Computed values

Within MACE-MPA-0 (machine-learned potential), Co3PO4F3 in R3, No. 146 (remark: doubtful: it relaxed to a cell whose proportions differ from the given one's by over 8%; without LO-TO splitting) is found to have a highest-frequency Γ mode without LO–TO splitting of 904 1/cm.
Within PBEsol, PdNi2 in P6_3/mmc, No. 194 (external pressure of 5 GPa) is found to have a net spin moment of 0.48 μ_B/atom.